Computed values

Task: estimate the rev-vdW-DF2 result for SiF3N(CH3)2 adsorbed on Co/Si-terminated CoSi2(110).
Answer: d_C–N of the adsorbed species 1.50 Å, d_N–Si of the adsorbed species 1.75 Å and longest Si–F bond in the adsorbed species 1.59 Å